Calculated properties

compound & case & method & remark & result \\
\hline
Si$_{0.5}$Ge$_{0.5}$(001)-2×1 with H surface coverage, in-plane lattice constant fixed to that of Si (ε = −2.0%) & reaction H* + H* → H2(g) (recombinative desorption) at the two atoms of one dimer (Ge-H and Ge-H), 2.36 nm² slab cell & r²SCAN+rVV10 & one random arrangement of the alloy; other bonds change too; the surface rearranged as it relaxed & H-H distance at the transition state (a bond that the reaction forms) 1.06 Å; Ge-H distance at the transition state (a bond that the reaction breaks, shorter of two) 1.72 Å; Ge-H distance at the transition state (a bond that the reaction breaks, longer of two) 2.01 Å; lower bound on the transition state's imaginary frequency 1188 cm-1 \\
H-terminated Si(001)-(2×1) except at the reaction site & reaction SiH3* + H* → SiH2* + H2(g) (elimination from an adsorbed fragment; the group's H leaves with the other site's H) at the two atoms of one dimer (Si-SiH3 and Si-H), 2.36 nm² slab cell & r²SCAN+rVV10 & - & H-H distance at the transition state (a bond that the reaction forms) 0.79 Å; Si-H distance at the transition state (a bond that the reaction breaks, shorter of two) 2.38 Å; Si-H distance at the transition state (a bond that the reaction breaks, longer of two) 2.41 Å; lower bound on the transition state's imaginary frequency 331 cm-1 \\
methylated amorphous SiO2 (a model of SiOCH), with 2.8 Si-CH3 and 1.4 OH per nm² & reaction O-H* + PH3 → O-PH2* + H2, 1.45 nm² cell & r²SCAN+rVV10 & one patch of a glass that a learned potential made; the slab may have a lower form & H-H distance at the transition state (a bond that the reaction forms) 1.12 Å; P-O distance at the transition state (a bond that the reaction forms) 1.97 Å; O-H distance at the transition state (a bond that the reaction breaks) 1.13 Å; P-H distance at the transition state (a bond that the reaction breaks) 1.75 Å; lower bound on the transition state's imaginary frequency 1343 cm-1; zero-point correction to the transition-state energy (relative to the separated reactants) -0.07 eV \\
H-covered 2×2 GaN(0001) with adsorbed N adatoms & reaction H* + H* → H2(g) (recombinative desorption) at an adatom and the nearest rest atom (N-H and Ga-H), 1.05 nm² slab cell & r²SCAN+rVV10 & - & H-H distance at the transition state (a bond that the reaction forms) 0.89 Å; N-H distance at the transition state (a bond that the reaction breaks) 1.63 Å; Ga-H distance at the transition state (a bond that the reaction breaks) 2.21 Å; lower bound on the transition state's imaginary frequency 577 cm-1 \\